First-principles data

a-In–Ga–Zn–O with cation ratio In:Ga:Zn = 2:3:1, O atom (neighbours Ga at 1.83 Å (which has 4 O), Ga at 1.91 Å (5 O), Zn at 1.91 Å (4 O); 1.79 Å from the defect) at an O vacancy (charge +2; the missing O was bonded to 1 In, 1 Ga and 1 Zn; nearest metals Zn at 1.7 Å, Ga at 1.9 Å, In at 2.3 Å, Ga at 3.5 Å and Ga at 3.8 Å), 1 eV broadening, energies calibrated against the measured ZnO peak | r2SCAN with half a core hole (remark: not checked against measurements; a learned potential made the glass) | peak absorption cross section at the oxygen K edge (1st peak out of 3) 1.54 Mb | O K-edge XANES peak height (absolute cross section, 2nd of 3 peaks) 0.93 Mb | oxygen K-edge X-ray absorption cross section at peak 3 of 3 0.66 Mb
aluminum nitride (AlN), Sc at the Al position adjacent to Be at the Al position, charge 0, spin 1/2, about C1 symmetry, nucleus: Be with 3 N at 1.68 to 1.74 Å, part of the defect, 2.6 Å from the atom with the most spin | HSE06 | p-projected spin magnetization within the atom's PAW sphere -0.002 electrons
4H-silicon carbide (space group P6$_{3}$mc), Mo at the Si position, 4H polytype, charge -1, spin 3/2, on the quasi-cubic site of Si, about Cs symmetry, nucleus: Mo with 4 C at 2.05 to 2.09 Å, part of the defect and with the most spin | HSE06 (remark: transition-metal guests' couplings missed their lab check; the orbital term is left out, and may be large) | isotropic ⁹⁵Mo hyperfine coupling a 43.5 MHz | anisotropic ⁹⁵Mo hyperfine constant b (A∥ = a + 2b) -7.32 MHz
silicon (Si), interstitial C adjacent to Te at a substitutional site, μ$_{tot}$(q = +2) = 0 μB, μ$_{tot}$(q = +1) = 1 μB | HISS (remark: such values missed their lab check) | vertical emission energy for recombination of a conduction band electron with the defect in charge state +2 0.56 eV | vertical photoionisation energy for hole release from charge state +2 0.87 eV
a-SiCN:H with 21 at.% H (modeled as Si$_{46}$N$_{32}$C$_{26}$H$_{28}$), reaction Si-N + H2 → Si-H + H-N of one molecule with one Si-N bond, one representative 1.81 Å bond, attacked Si coordinated by 3 N and 1 C, leaving N by 3 Si at 113° and 121° to that bond | PBE0-D3(BJ) on r2SCAN+rVV10 geometries (remark: not checked against measurements; the glass is a bond-switching model; other bonds change too; this glass's gap and easiest reactions may be those of defects) | energy of the pre-reaction complex relative to the gas-phase molecule and the bare glass 0.46 eV
SiO$_{2}$(101) (α-cristobalite) terminated by 2.4 OH and 2.4 trimethylsilyloxy groups per nm², band of the symmetric C-H stretch of CH3 bonded to Si (2 modes per cell) at the reacting site before the step O-H* + SiMe3(NMe2) → O-SiMe3* + HNMe2, simulation cell of 1.6 nm² | rev-vdW-DF2 (remark: such values missed their lab check in r2SCAN+rVV10; one of several forms of this termination) | intensity-weighted harmonic frequency ΣI_iω_i/ΣI_i 2933 cm⁻¹
hexagonal lanthanum(III) oxide, Mn at the La position, charge +2, spin 1, about C3v symmetry, nucleus: Mn with 4 O at 1.68 to 1.73 Å, part of the defect and with the most spin | PBEsol on HSE06 geometries (remark: not checked against measurements) | manganese-55 quadrupolar coupling constant 8.99 MHz
substitutional Mg on the Ti site in amorphous TiSi, avg. over sites | RPBE on r2SCAN geometries (remark: not checked against measurements; a learned potential made the glass; sites were chosen for an easy hop of the host's atom) | attractive interaction energy with a neighbouring Ti vacancy (negative if repulsive) 0.07 eV
F$_{2}$/Ni(111), clean surface, coverage 1.20 per nm², reacted: split into 2 × F (on Ni), 1 F-F bond opened | vdW-DF2 | shortest bond from adsorbate F to surface Ni 2.04 Å
Mo2C (space group Pbcn), Cd on Mo's site | r2SCAN (remark: not checked against measurements) | heat of solution of cadmium (references: bulk Cd and bulk Mo) 2.72 eV
InGaAs2, recoiling As atom, CuAu-ordered zinc blende structure, bonded to 2 Ga and 2 In, 144-atom cell at 0 K, kicked about 3° off [1-11], 5° from pointing at a bonded neighbour, on a line that passes 0.2 Å from the Ga atom 2.5 Å ahead, one trajectory after a recoil of 9.95 eV | RPBE on r2SCAN geometries (remark: not checked against measurements) | stored energy of the relaxed damage 3.88 eV
a-In–Ga–Zn–O with cation ratio In:Ga:Zn = 1:4:1, Ga atom (bonded to 4 O; 3.30 Å from the defect) at an O vacancy holding one H (charge -1; as H on metal; the missing O was bonded to 3 Ga; nearest metals Ga at 1.5 Å, Ga at 2.1 Å, Ga at 2.4 Å, Ga at 3.7 Å and Ga at 3.8 Å) | r2SCAN (remark: such values missed their lab check; a learned potential made the glass; metals trap two of the electrons, and in HSE06 such forms are almost never as stable as charge +1) | nuclear quadrupole coupling constant C_Q of ⁷¹Ga 27.0 MHz | η (EFG) 0.34
amorphous ternary oxide containing indium and gallium in a mole ratio of 1 to 5, Ga atom (neighbours O at 1.84, 1.85, 1.88 and 1.89 Å; nearest metal In at 3.18 Å; 4.6 Å from the defect) at an O vacancy with one H 2.1 Å away (charge 0; as H on metal; the missing O was bonded to 3 Ga; the metals nearest to the vacant site are Ga at 1.7 Å, Ga at 2.2 Å, Ga at 2.4 Å, Ga at 3.2 Å and Ga at 3.4 Å) | HSE06 on r2SCAN geometries (remark: a learned potential made the glass; this form is never the stable one in HSE06) | s-orbital spin population in the atom's PAW sphere 0.003 electrons | p-projected spin density integrated over the atomic PAW sphere 0.002 electrons | n$_{d}$↑ − n$_{d}$↓ in the atom's PAW sphere 0.001 electrons
hydroxylated anatase-phase TiO$_{2}$ (001), terminal OH site density 4.7 per nm², reaction O-H* + SiH2Cl2 → O-SiH2Cl* + HCl (first ligand exchange), surface supercell of 1.28 nm² | RPBE//r2SCAN+rVV10 (remark: r2SCAN+rVV10 missed its lab check on barriers; other bonds change too; the saddle covers only part of the step) | E$_{TS}$ relative to separated reactants 0.85 eV | energetic span of the reaction path, desorption included (largest rise from any state to a later one) 0.85 eV
HfSiO4 (space group I41/amd), La on Hf's site next to a vacancy of O, charge -2, spin 1/2, about Cs symmetry, nucleus: Hf with 8 O at 2.09 to 2.35 Å, 3.54 Å from the atom with the most spin | PBEsol on HSE06 geometries (remark: hardly checked against measurements for such a metal; the orbital term is left out, and may be large; the isotropic part lacks core polarization) | A$_{iso}$(¹⁷⁷Hf) 12.7 MHz | dipolar ¹⁷⁷Hf hyperfine coupling constant T (A∥ = a$_{iso}$ + 2T) -0.27 MHz
interstitial oxygen near the interface between amorphous ZrO$_{2}$ and the underlying amorphous Al$_{2}$O$_{3}$, 0.9 Å from interface 1 in a-Al$_{2}$O$_{3}$, coordinated by 2 Al and 1 Zr in the +2 charge state and by 3 Al in the -2 charge state | r2SCAN (remark: one site in one model; the defect moves or rebonds away from this site; not converged with the cell's size; its depth differs with its charge; the same calculation in HSE06 missed its lab check) | thermodynamic transition level ε(0/-2) relative to the valence band maximum of amorphous ZrO$_{2}$ 1.46 eV
monolayer TaOFCl in the NbOI$_{2}$ structure, F on the upper side and Cl on the lower side, structural relaxation initialized in a polar state | PBEsol (remark: not checked against measurements; it has no polar well) | VBM relative to the vacuum level above -5.978 eV | conduction band edge E$_{c}$ relative to the vacuum level on the upper side -5.538 eV
HfZrO4 (space group Pc), Ga on Hf's site next to Ta on Hf's site, polar orthorhombic phase, Hf and Zr in alternate (001) planes, charge +1, spin 1/2, about C1 symmetry, nucleus: O with 2 Zr at 2.04 to 2.15 Å and 1 Hf at 2.14 Å, 2.83 Å from the atom with the most spin | DD-PBE0 on HSE06 geometries (remark: a lower, rearranged state exists) | isotropic ¹⁷O hyperfine constant A$_{iso}$ -3.15 MHz | ¹⁷O anisotropic hfi parameter (A∥ − a)/2 -2.92 MHz | C$_{Q}$(¹⁷O) 2.09 MHz | Voronoi spin population of the atom 0.014 electrons
amorphous In-Ga oxide (In:Ga = 2:1), In atom (bonded to 5 O and 1 H; to 6 O without the defect; 2.17 Å from the defect) at an O vacancy holding one H (charge +1; as H on metal; the missing O was bonded to 2 In and 1 Ga; nearest metals Ga at 1.9 Å, In at 2.1 Å, In at 2.2 Å, In at 3.4 Å and In at 3.6 Å) | LAK on r2SCAN geometries (remark: such values missed their lab check, which had only other elements; a learned potential made the glass) | nuclear quadrupole interaction constant C_Q(¹¹⁵In) -322 MHz
a-In–Ga–Zn–O with cation ratio In:Ga:Zn = 1:2:1, Zn atom (bonded to 4 O; 3.43 Å from the defect) at interstitial H (charge +1; as a hydroxyl; nearest metals Zn at 2.3 Å, In at 2.4 Å, Ga at 2.6 Å, In at 2.6 Å and Ga at 2.8 Å) | r2SCAN (remark: not checked against measurements; a learned potential made the glass; without the cell's charged background, about 0.2 eV higher per unit of positive charge; with the core hole its sign may differ) | initial-state Zn 1s core-level binding energy shift relative to the Zn average in the defect-free film 0.24 eV | initial-state Zn 1s core-level binding energy shift relative to the same atom in the defect-free structure 0.02 eV
substrate-free Hf$_{0.5}$Zr$_{0.5}$O$_{2}$ film 6 cation layers thick, cut parallel to the (101) plane of the tetragonal P42/nmc crystal, indexed on a 3.6 × 3.6 × 5.2 Å cell, Hf and Zr in alternate planes, with 2 H2O taken up on each face, doped with 1 Sr for Hf and 1 O vacancy per 45 Å² cell, dopants in the outermost cation layer at the face with the higher vacuum level before doping | PBEsol on r2SCAN+rVV10 geometries (remark: the same calculation in r2SCAN+rVV10 missed its lab check) | segregation energy from the film center, negative if favorable -1.202 eV per Sr
α-AlF3(11-20), ligand transfer F* + Hhfac → hfac* + HF, which hands hfac to a top Al atom (originally bonded to 5 F), 1.39 nm² cell | HSE06-D3(BJ)//r2SCAN+rVV10 (remark: not checked against measurements) | E$_{ads}$ before reaction (negative = bound) -1.59 eV | energy change of reaction, separated reactants to products after desorption -1.12 eV | reaction energy to the adsorbed products, referenced to the separated reactants, excluding desorption -0.57 eV
1T-HfS$_{2}$-monolayer-supported In4 cluster, most stable configuration found, no reaction with the surface | HSE06+D3(BJ)//r2SCAN+rVV10 (remark: the same calculation in r2SCAN+rVV10 missed its lab check; a larger cell may hold a lower, longer shape; the program warned about an electronic state) | energy per atom to break the cluster up completely into isolated adatoms on the surface -0.17 eV | energy released per atom on forming the adsorbed cluster from free gas-phase atoms (positive if exothermic) 2.12 eV | dissociation energy into adsorbed 2-atom and 2-atom clusters -0.27 eV
Ir(CH$_{2}$CHCH$_{2}$)$_{3}$(ads) → Ir(CH$_{2}$CHCH$_{2}$)$_{2}$(CH$_{2}$CHCH)(ads) + H(ads) on the Ir(111) surface | rev-vdW-DF2 | r(C···H) of the scissile bond in the transition structure 1.40 Å | abs(ν$_{imag}$) at the TS, rigid slab 384 cm⁻¹ | total net Bader charge of the adsorbed species in the TS geometry 0.26 e | ΔZPE‡ (forward) -0.06 eV